Computed values

ScZrInB3 (space group P-3m1) by DFT (r2SCAN) => theoretical density 5.88 g/cm³, crystal binding energy relative to isolated atoms 5.86 eV/atom, total density of states (TDOS) at EF 0.515 per eV per atom